Computed values

According to rev-vdW-DF2, a two-dimensional crystal of TlInAl2Br8 (thallium indium aluminum bromide) (P-1) (2 layers) has a mean nearest-neighbor separation of 2.624 Å, a separation of the outermost nuclei along the surface normal of 8.857 Å and a mean layer spacing of 5.728 Å.
According to GGA-PBEsol, the (100) face of t-HfO2 (10.7 Å film) has a mean nearest-neighbor separation of 2.024 Å, a geometric slab thickness excluding atomic radii of 9.362 Å and a minimum nearest-neighbour distance of 1.994 Å.
At the GGA-PBEsol level, the (111) face of L12 LaPd3 (Pm-3m) (9.6 Å film) shows a mean nearest-neighbor separation of 2.853 Å, a geometric slab thickness excluding atomic radii of 7.550 Å and a minimum nearest-neighbour distance of 2.829 Å.
According to GGA-PBE, the (11-20) surface of LiNbO2 (P63/mmc) (7.3 Å film) has a mean nearest-neighbor separation of 1.989 Å, a geometric slab thickness excluding atomic radii of 5.778 Å and a minimum nearest-neighbour distance of 1.946 Å.
At the GGA-PBEsol level, the (110) face of InAlSb2 (indium aluminum antimonide) (I-42d) (9.0 Å film) shows a mean nearest-neighbor separation of 2.702 Å, a geometric slab thickness excluding atomic radii of 7.477 Å and a minimum nearest-neighbour distance of 2.648 Å.
According to GGA-PBEsol, the (100) face of tetragonal ZrAl3 (8.0 Å film) has a mean nearest-neighbor separation of 2.815 Å, a geometric slab thickness excluding atomic radii of 6.277 Å and a minimum nearest-neighbour distance of 2.778 Å.
According to LDA, the (010) face of Ti-Co-Cu compound Ti2CoCu (P21/m) (9.0 Å film) has a mean nearest-neighbor separation of 2.334 Å, a geometric slab thickness excluding atomic radii of 7.546 Å and a minimum nearest-neighbour distance of 2.214 Å.
According to GGA-PBEsol, the (10-10) face of Ba2SrPt3Sb3 (barium strontium platinum antimonide) (R32) (6.8 Å film) has a mean nearest-neighbor separation of 2.782 Å, a geometric slab thickness excluding atomic radii of 5.152 Å and a minimum nearest-neighbour distance of 2.565 Å.